GGA-PBEsol predicts that intermetallic IrRh<sub>2</sub>Al<sub>4</sub> (space group Cmmm) has a bulk modulus of 182 GPa.